{"compound": "BiTeS", "space_group": "C2/m", "system": "(110) surface, 16.4 Å film", "method": "LDA", "electron work function [eV]": 4.70}
{"compound": "Ti₁₀PtSb₅", "space_group": "I422", "system": "V_Ti× defect (15-fold site), 32-atom cell, from the pure elements", "method": "r²SCAN", "defect formation enthalpy ΔH_f [eV]": 1.85}
{"compound": "Si₃CGe₂", "space_group": "Cm", "method": "BEEF-vdW", "DOS within ~0.4 eV of E_F [states/eV per atom]": 0.042}
{"compound": "MnCo5Ga4", "space_group": "P4/mmm", "system": "(110) surface, 4.0 Å film", "method": "PBEsol", "surface formation energy [J/m²]": 1.97}